ordered HfSe0.4S2.6 (P21/m); HSE06+D3; V/N 19.8 Å^3/atom
TlPbTe2F2 (P4mm); r2SCAN+rVV10; ΔE_f -1.30 eV atom⁻¹
CaCuP (P63/mmc); HSE06; total (electronic + ionic) dielectric constant 18.1
ThPd4Ge12 (Im-3); r2SCAN; V/N 18.8 Å^3/atom
ZnBN (P-6m2); r2SCAN+rVV10; lowest plasma energy ħω_p over all polarisations 3.20 eV; solar absorption efficiency of a flat surface 48 %; plasmonic FOM (−Re ε/Im ε) at 633 nm 0.00; 633 nm reflectivity 4 %
wurtzite-derived CdGeN2; r2SCAN; total (electronic + ionic) dielectric constant 11.4
NaZrSe2 (R-3m); r2SCAN+rVV10; maximum plasma frequency over all directions 4.51 eV; ω_p,mid/ω_p,min 3.6
LiBe2AlC2 (R3m); HSE06; calculated electronic band gap 1.30 eV